Computed values

HSE06 hybrid DFT predicts that near-interfacial oxygen vacancy in the HfO₂/Si(001) system (interface 2 (bottom Si(001) face against a-HfO₂), d = 5.2 Å into the HfO₂, site bonded to 3 Hf atoms) (remark: one site in one model; one charge is only metastable; the defect moves or rebonds away from this site; a nearby site is lower; a lower structure may be missing; this method missed its lab check; includes rebonding) has a mass-weighted displacement ΔQ between the charge states (+2/+1) of 22.4 amu^½ Å. HISS gives H interstitial near the amorphous Al₂O₃/amorphous In₃GaZn₂O₈ interface (d = 0.5 Å from interface 2 into a-Al₂O₃, bonding: 1 O (q = +1), 1 In + 1 Zn (q = -1)) (remark: one site in one model; a metastable level in HSE06; the same calculation in HSE06 missed its lab check) a transition level above valence band of amorphous In3GaZn2O8 (0/-1) of 1.59 eV. r2SCAN+rVV10 gives calcium-doped HfO₂ in the polar Pca2_1 phase, Ca on 6.25% of cation sites with compensating V_O on 3.12% of O sites ((001) film, 0% biaxial strain, one Hf₃₀Ca₂O₆₂ SQS) a volume per cation site of 33.46 Å³, a mean polar displacement of the anions from their fluorite sites of 0.268 Å and a mean in-plane stress (positive if tensile) of 0.1 GPa. r2SCAN+rVV10 gives an O atom (bonded to C and P; one of 3 alike) of gaseous trimethoxyphosphine (P(OMe)3) (isolated molecule) a bond length O-C of 1.43 Å and a bond length O-P of 1.63 Å.